Computed values

With r2SCAN + T-matrix and Boltzmann transport, we obtain for Au replacing C in 4H-CSi (P6₃mc, hexagonal) (4H polytype, hexagonal (h) C site, charge +3, no free-carrier scattering, averaged over directions) (remark: this method missed its lab check on dopants that give free carriers; the defect's scattering is probably a little low; rough, as it's largely extrapolated to long waves) a lattice thermal conductivity κ_L (300 K, 1e21 defects/cm³) of 29.9 W m⁻¹ K⁻¹.